formula & system & theory & remark & result \\
\hline
low-cristobalite SiO₂(101) (single-silanol coverage: 4.9 nm⁻²) & band of the O-H stretch of hydrogen-bonded OH bonded to Si (the lower in wavenumber of 2 such; 2 modes per cell) at the reacting site after the step Ge-O-H* + HfCl4 → Ge-O-HfCl3* + HCl (earlier: GeCl4 binds at O-H and loses Cl as HCl, then H2O replaces the grafted group's Cl with OH, releasing HCl (three times)), slab model with a cell area of 1.6 nm² & r²SCAN+rVV10 & such values missed their lab check in r2SCAN+rVV10; the product may have lower forms & ω_harm (intensity-weighted mean) 3498 cm-1; harmonic freq. (deuterated, H → D) 2548 cm-1 \\
gallium(III) phosphide & complex of S on the P site and a H interstitial, charge 0, C3v symmetry, local vibrational mode: the 2nd highest of 3 found about its light atoms, a bend or wag of H across its bond to Ga, 2-fold degenerate & DFT (r2SCAN) & - & harmonic frequency ω 820 cm-1; harmonic wavenumber for a supercell of 64 lattice sites with single-k-point sampling 804 cm-1; harmonic frequency with the defect's H replaced by D 589 cm-1 \\
4H-silicon carbide & complex of Mg on the Si site and S on the C site, 4H polytype, charge +1, C3v symmetry, local vibrational mode: the highest of 2, mostly of atoms other than the defect's Mg, 2-fold degenerate, in a phonon gap & DFT (r2SCAN) & its lab check passed, but had no case like this; a nearby empty level may soften the modes too much & harmonic frequency ω 697 cm-1 \\
amorphous HfO2 with 6.7 OH per nm² & band of the O-H stretch of weakly hydrogen-bonded OH bonded to two Hf (the lower in wavenumber of 2 such; one mode per cell) at the reacting site after the step O-H* + HfCl4 → O-HfCl3* + HCl, 1.2 nm² cell & r²SCAN+rVV10 & such values missed their lab check in r2SCAN+rVV10; one small patch, and a learned potential made the glass; the product may have lower forms & harmonic frequency ω 3676 cm-1; harmonic freq. (deuterated, H → D) 2677 cm-1 \\
bare W(110) & band of the W-O stretch of O bonded to C and two W (mixed with the skeletal bend at C bonded to O, Ru and three W; one mode per cell) at the reacting site after the step Ru(dmbd)(CO)3 → Ru(dmbd)(CO)2* + CO* (dmbd = 2,3-dimethylbutadiene), 1.1 nm² cell & DFT-PBEsol & such values missed their lab check in r2SCAN+rVV10; the product may have lower forms & harmonic frequency ω 317 cm-1 \\
bixbyite indium sesquioxide & complex of Si on the In site and interstitial O, charge +2, C1 symmetry, local vibrational mode: the 4th highest of 5, mostly of atoms other than the defect's O and Si & DFT (r2SCAN) & its lab check passed, but had no case like this; may lie within the host's longitudinal optical band & harmonic frequency ω 648 cm-1; harmonic vibrational frequency with silicon-30 substituted for the defect's silicon-28 atom 647 cm-1 \\
H-terminated Si(100)-(2×1) (one H per dimer atom) & band of the C-N stretch of N bonded to C and Mo (mixed with the symmetric Mo-N stretch of N bonded to C and Mo; the highest in wavenumber of 3 such; one mode per cell) at the reacting site after the step Si-H* + Mo(NtBu)2(NMe2)2 → Si-Mo(NtBu)2(NMe2)* + HNMe2, slab model with a cell area of 1.2 nm² & r²SCAN+rVV10 & the product may have lower forms & harmonic frequency ω 1251 cm-1; harmonic freq. (deuterated, H → D) 1246 cm-1 \\
β-Si₃N₄(0001) surface terminated with 6.0 NH₂ and 6.0 NH per nm² & band of the Si-N stretch of NH bonded to Hf and Si (one mode per cell) at the reacting site after the step N-Hf(NH2)(NMe2)2* + NH3 → N-Hf(NH2)2(NMe2)* + HNMe2 (earlier: Hf(NMe2)4 binds at N-H and loses NMe2 as HNMe2, then NH3 replaces the grafted group's NMe2 with NH2, releasing HNMe2), slab model with a cell area of 1.5 nm² & rev-vdW-DF2 & such values missed their lab check in r2SCAN+rVV10; the product may have lower forms & harmonic frequency ω 891 cm-1 \\